First-principles data

r²SCAN+rVV10 gives a surface Si atom (bonded to 4 Co and 2 Si, and to Ta of the adsorbate; 1.5 Å below the adsorbate-free surface's top heavy atom) beside reacted TaCl5 (split into Cl3Ta (on Co and Si), Cl (on Si) and Cl (on Co and Si)) on bare CoSi2(111), ending in a Si-Co-Si trilayer (coverage 0.91 per nm²) (remark: other products may be lower) a Si-Co bond length (min) of 2.22 Å, a longest Si-Co bond distance of 2.36 Å, a d(Si–Si) of 2.55 Å and a Si–Ta bond length to the adsorbate of 2.65 Å.